{"compound": "Y5Te7", "space_group": "C2/m", "method": "MACE-MPA-0 (machine-learned potential)", "remark": "without LO-TO splitting", "top zone-centre optical mode [cm-1]": 164}
{"compound": "Sc3FeIn", "space_group": "Pm-3m", "method": "r2SCAN", "remark": "without LO-TO splitting", "top zone-centre optical mode [cm-1]": 249}
{"compound": "Sc2CrCo3", "space_group": "R-3m", "method": "SevenNet-l3i5 (machine-learned potential)", "remark": "without LO-TO splitting", "top zone-centre optical mode [cm-1]": 261}
{"compound": "TaNb7", "space_group": "I4/mmm", "method": "PET-MAD-S 1.6 (machine-learned potential)", "remark": "without LO-TO splitting", "top zone-centre optical mode [cm-1]": 190}
{"compound": "CrRuGa", "space_group": "P3m1", "method": "PBEsol", "remark": "doubtful; without LO-TO splitting", "top zone-centre optical mode [cm-1]": 272}
{"compound": "Au2CdSiS4", "space_group": "I-42m", "method": "r2SCAN", "remark": "without LO-TO splitting", "top zone-centre optical mode [cm-1]": 480}
{"compound": "HgMg6Te7", "space_group": "I-4m2", "method": "MACE-MPA-0 (machine-learned potential)", "remark": "without LO-TO splitting", "top zone-centre optical mode [cm-1]": 251}
{"compound": "Hg4ZnSeTe4", "space_group": "Cm", "method": "Stillinger-Weber (force field)", "remark": "without LO-TO splitting", "top zone-centre optical mode [cm-1]": 282}